Computed values

According to HSE06, Mg_Hf-Sn_Hf in monoclinic HfO2 (most stable geometry for each charge state) (remark: not checked against measurements) has a change in formation energy at a hydrostatic volume change of -1.5% (charge -2, Fermi level at the valence band top) of 54 meV, a change in formation energy at a hydrostatic volume change of +1.5% (charge -2, Fermi level at the valence band top) of -32 meV, a change in formation energy at -2% biaxial strain in the (001) plane (charge -2, Fermi level at the valence band top) of 57 meV, a change in formation energy at +2% biaxial strain in the (001) plane (charge -2, Fermi level at the valence band top) of -45 meV, a change in formation energy at -1% strain under uniaxial stress along [100] (charge -2, Fermi level at the valence band top) of 85 meV and a change in formation energy at +1% strain under uniaxial stress along [100] (charge -2, Fermi level at the valence band top) of -85 meV.
According to HSE06, As_Si-Be_Si in 4H-CSi (space group P6_3mc) (most stable geometry for each charge state) (remark: not checked against measurements) has a change in formation energy at a hydrostatic volume change of -1.5% (charge -1, Fermi level at the valence band top) of 16 meV, a change in formation energy at a hydrostatic volume change of +1.5% (charge -1, Fermi level at the valence band top) of -20 meV, a change in formation energy at -2% biaxial strain in the (001) plane (charge -1, Fermi level at the valence band top) of -57 meV, a change in formation energy at +2% biaxial strain in the (001) plane (charge -1, Fermi level at the valence band top) of -157 meV, a change in formation energy at -1% strain under uniaxial stress along [100] in the most favourable orientation (charge -1, Fermi level at the valence band top) of -61 meV and a change in formation energy at +1% strain under uniaxial stress along [100] in the most favourable orientation (charge -1, Fermi level at the valence band top) of -47 meV.